crystal	system	functional	remark	result
fluorinated rutile GeO2(110), with 5.6 terminal F and 5.6 bridging F per nm²	recoil ejection of Ge from the surface, kick along the outward normal to the Ge atom, which has 4 Ge-O and 2 Ge-F bonds to the surface and lies 1.96 Å below the highest atom, 1.07 nm² cell at 0 K, one trajectory after a recoil of 17.16 eV, the departing fragment being the kicked atoms with any ligands that hung on them, less any that have broken away	r²SCAN molecular dynamics	-	E_kin,n of the outgoing fragment at 94.39 fs 3.61 eV; E_kin,n of the outgoing fragment at 111.81 fs 3.02 eV; E_kin,n of the outgoing fragment at 129.59 fs 1.27 eV
polar orthorhombic (Pca21) ZrO2 with Sn on 6.25% of the cation sites	(111) layer strained biaxially by 0%, random alloy modelled by a single Zr30Sn2O64 SQS, no domain walls, long axis as 1 and polarization direction as 3, fluorite taken as the nonpolar reference	r²SCAN+rVV10	not checked against measurements	elastic constant C44 87 GPa; elastic constant C55 82 GPa; elastic constant C66 123 GPa